Calculated properties

Calculations on the (111) surface of AsTeSe₄ (space group No. 12) with r²SCAN+D3 yield a specific surface energy of 0.28 J m-2.
With r2SCAN, we obtain for the (131) surface of Sn₆CuNd₂ (space group No. 65) a specific surface energy of 0.77 J m-2.
Calculations on the (110) surface of Mn₅V₃Ti₄ (space group No. 38) with r2SCAN yield a specific surface energy of 2.27 J m-2.
Calculations on the (011̄2) surface of Ir₃FeSm₂ (space group No. 166) with r2SCAN yield a specific surface energy of 1.80 J m-2.
Calculations on the (101̄0) surface of AuCu₂ (space group No. 164) with r2SCAN yield a specific surface energy of 1.06 J m-2.
Calculations on the (100) surface of Ge₂TeS (space group No. 11) with r2SCAN yield a specific surface energy of 0.04 J m-2.
Calculations on the (100) surface of Sn₅O₆ (space group No. 14) (another cut of the same face) with r²SCAN+rVV10 yield a specific surface energy of 0.37 J m-2.
With r2SCAN, we obtain for the (112) surface of Ga₂FeMn (space group No. 139) a specific surface energy of 1.23 J m-2.
Calculations on the (0001) surface of Mo₂Tl₃LiO₈ (space group No. 186) with r2SCAN yield a specific surface energy of 0.26 J m-2.
Calculations on the (10-10) surface of ZrNiIr (space group P63/mmc) (no spin) with r2SCAN yield a specific surface energy of 2.09 J m-2.
Calculations on the (103) surface of GaBe₂CuSe₄ (space group No. 82) with r²SCAN+rVV10 yield a specific surface energy of 0.75 J m-2.
Calculations on the (100) surface of ZnNi₄Sc (space group No. 216) (ISPIN = 1) with r2SCAN yield a specific surface energy of 2.15 J m-2.